* an N vacancy with added O near the interface of Si2N2O on Si(001), 0.2 Å into the Si from interface 1: DFT (r2SCAN) (remark: one site in one model; not checked against measurements) O binding energy at fixed charge state q = 0 (free-atom reference, positive = bound) 7.96 eV, O detachment energy to a free atom (electron chemical potential at Si midgap, positive if bound) 8.04 eV, E_bind (isolated O atom reference, E_F = E_CBM(Si), > 0 if bound) 7.73 eV
* As dangling bond (backed by one Al, one Ga and one In) with added O near the interface of Al₂O₃ on As-terminated In₀.₅Ga₀.₅As(001), 0.8 Å into the In0.5Ga0.5As from interface 2, the lower As-terminated (001) face of In0.5Ga0.5As against Al2O3: HISS (remark: one site in one model; the defect moves or rebonds away from this site; the site was built around H, so may be tight; a lower structure may be missing; the passivant also bonds to other atoms; not checked against measurements) O binding energy at fixed charge state q = +1 (free-atom reference, positive = bound) 6.04 eV, binding energy relative to an isolated O atom (positive if bound) with the Fermi level at the valence band maximum of In₀.₅Ga₀.₅As 6.04 eV, BE w.r.t. free O atom (positive = bound, midgap E_F in In₀.₅Ga₀.₅As) 6.04 eV
* vacancy on an As site with O incorporated, near the interface of Al₂O₃ on GaAs(001) with Ga termination, 1.7 Å into the GaAs from interface 1, the upper cation-terminated (001) face of GaAs against Al2O3: hybrid DFT (HSE06) (remark: one site in one model; the defect moves or rebonds away from this site; includes a wider rearrangement of the stack; not checked against measurements) O binding energy at fixed charge state q = 0 (free-atom reference, positive = bound) 5.69 eV